First-principles data

According to PBEsol+DMFT, tetragonal O₆RuSr₂Zn [I4/m, no. 87] has a largest local d moment surviving at long times in the paramagnet of 1.425 μ_B and a largest instantaneous d-electron local moment of 2.100 μ_B.

According to PBEsol+DMFT, W on the Ti site (W_Ti) (site 1 of 2) in gamma-O₅Ti₃ (with 16.7% tungsten) has a largest local d moment surviving at long times in the paramagnet of 0.110 μ_B and a largest instantaneous d-electron local moment of 1.367 μ_B.